H–Si(100)(2×1) with one Si–H bond per dimer atom, band of the wag of CH2 bonded to C and N (mixed with the umbrella of CH3 bonded to C; 5 modes per cell) at the reacting site after the step Si-H* + Hf(NEt2)4 → Si-Hf(NEt2)3* + HNEt2, computational cell 1.2 nm² in area by rev-vdW-DF2 (remark: not checked against measurements; the product may have lower forms) → infrared intensity (per cell, field normal to the surface) 3.8 km/mol
α-cristobalite SiO₂(101) with a single-silanol density of 4.9 nm⁻², band of the antisymmetric deformation of CH3 bonded to O (4 modes per cell) at the reacting site after the step O-Hf(OMe)3* → O-HfH(OMe)2* + H2C=O (earlier: Hf(OMe)4 monomer binds at O-H and loses OMe as MeOH), computational cell 1.6 nm² in area by PBEsol (remark: not checked against measurements; another conformer than in r2SCAN+rVV10; the product may have lower forms; rough, from few k-points) → infrared intensity (per cell, summed over both in-plane directions) 18 km/mol
β-Si₃N₄(0001) with 6.0 NH₂/nm² and 6.0 NH/nm², band of the wag of NH2 bonded to Hf and Si (one mode per cell) at the reacting site after the step N-Hf(NH2)(NEtMe)2* + NH3 → N-Hf(NH2)2(NEtMe)* + HNEtMe (earlier: Hf(NEtMe)4 binds at N-H and loses NEtMe as HNEtMe, then NH3 replaces the grafted group's NEtMe with NH2, releasing HNEtMe), computational cell 1.5 nm² in area by PBEsol (remark: not checked against measurements; the product may have lower forms) → infrared intensity (per cell, field normal to the surface) 48 km/mol
a-InGaZnO₄ surface at a coverage of 6.9 OH/nm², band of the O-H stretch of weakly hydrogen-bonded OH bonded to Ga and In (one mode per cell) at the reacting site before the step O-H* + O-SiH3* → (O)2SiH2* + H2 (earlier: SiH3(NiPr2) binds at O-H and loses NiPr2 as HNiPr2), computational cell 1.2 nm² in area by r2SCAN+rVV10 (remark: not checked against measurements; one small patch, and a learned potential made the glass) → infrared intensity (per cell, field normal to the surface) 42 km/mol
clean Ir(111), band of the bend of IrH bonded to 9 Ir (the higher in wavenumber of 2 such; one mode per cell) at the reacting site after the step H2 → H* + H* (H2 dissociates at a bond to H), computational cell 1.0 nm² in area by r2SCAN+rVV10 (remark: not checked against measurements; the product may have lower forms) → infrared intensity (per cell, field normal to the surface) 0.0 km/mol